Simulation summary

- LaAuO$_{3}$ [Pm$\bar{3}$m]: vdW-DF-cx density of states within about 0.2 eV of the Fermi level 0.152 states/eV per atom, shear modulus (Hill average) 37.90 GPa, Young's modulus (Hill average) 105.5 GPa, elastic constant C11 308.0 GPa, elastic constant C12 91.53 GPa, elastic constant C44 15.31 GPa